a-GaZnO (Ga:Zn = 2:1), Ga atom (neighbours O at 1.80, 1.86, 1.86 and 1.98 Å; nearest metal Ga at 2.99 Å; 2.76 Å from the defect) at an O vacancy (charge +2; the missing O was bonded to 2 Ga and 1 Zn; nearest metals Zn at 1.9 Å, Ga at 2.5 Å, Ga at 2.8 Å, Ga at 2.8 Å and Ga at 3.2 Å) by LAK ΔSCF on r²SCAN geometries (remark: not checked against measurements; a learned potential made the glass; without the cell's charged background, about 0.2 eV higher per unit of positive charge) → Ga 2p core-level binding energy shift relative to the Ga average in the defect-free film 0.38 eV